PBEsol on HSE06 geometries gives a pair made of an O interstitial and a W-on-Hf substitution (O_i–W_Hf) in HZO (HfZrO4) in Pc (polar orthorhombic phase, Hf and Zr in alternate (001) planes, charge -2, spin 1, about C1 symmetry, nucleus: O with 3 Zr at 2.07 to 2.87 Å, 1 Hf at 2.08 Å and 2 O at 2.29 to 2.37 Å, part of the defect, 3.17 Å from the atom with the most spin) an isotropic ¹⁷O hyperfine constant A_iso of 0.14 MHz, an anisotropic ¹⁷O hyperfine coupling constant b (A∥ = a + 2b) of -0.21 MHz, a ¹⁷O quadrupole coupling constant of 1.65 MHz and a spin density integrated over the atom's Voronoi cell of 0.007 electrons.
HSE06 hybrid DFT predicts that Zn on Y's site in cubic Y2O3 in Ia-3 (charge +1, spin 1, on the Y site with 6 O at a mean 2.28 Å, about C2 symmetry, nucleus: O with 4 Y at 2.24 to 2.38 Å, 2.8 Å from the atom with the most spin, mean of 2 alike) (remark: a lower, rearranged state exists) has an isotropic ¹⁷O hyperfine constant A_iso of -6.65 MHz, an anisotropic ¹⁷O hyperfine coupling constant b (A∥ = a + 2b) of -6.12 MHz, a spin density integrated over the atom's Voronoi cell of 0.070 electrons, a s-orbital spin population in the atom's PAW sphere of 0.002 electrons and a p-orbital spin population in the atom's PAW sphere of 0.065 electrons.
DD-PBE0 on HSE06 geometries gives a pair made of the Na interstitial and a N-on-O substitution (Na_i–N_O) in low quartz (silica) (charge -1, spin 1/2, about C1 symmetry, nucleus: O with 2 Si at 1.59 to 1.71 Å, 1.71 Å from the atom with the most spin) (remark: this charge is never the stable one) an isotropic ¹⁷O hyperfine constant A_iso of -139 MHz, an anisotropic ¹⁷O hyperfine coupling constant b (A∥ = a + 2b) of -18.6 MHz, a ¹⁷O quadrupole coupling constant of -4.64 MHz and a spin density integrated over the atom's Voronoi cell of 0.140 electrons.
PBEsol on HSE06 geometries predicts that a pair made of a Li-on-Zn substitution and a Li-on-Zn substitution (Li_Zn–Li_Zn) in wurtzite zinc oxide (charge -1, spin 1/2, about C1 symmetry, nucleus: O with 2 Zn at 1.98 to 1.99 Å and 1 Li at 2.04 Å, with the most spin) has an isotropic ¹⁷O hyperfine constant A_iso of -16.1 MHz, an anisotropic ¹⁷O hyperfine coupling constant b (A∥ = a + 2b) of -61.8 MHz, a ¹⁷O quadrupole coupling constant of -5.12 MHz and a spin density integrated over the atom's Voronoi cell of 0.435 electrons.